First-principles data

In3AlO6 (R-3) / the study of doping limits (r2SCAN, against HSE06's band edges) / p-type doping limit above the valence-band top: 0.95 eV / n-type doping limit below the conduction-band bottom: -1.39 eV
Y3Ga5O12 (Ia-3d) / the study of doping limits (r2SCAN, against HSE06's band edges) / p-type doping limit above the valence-band top: 1.01 eV / n-type doping limit below the conduction-band bottom: 0.06 eV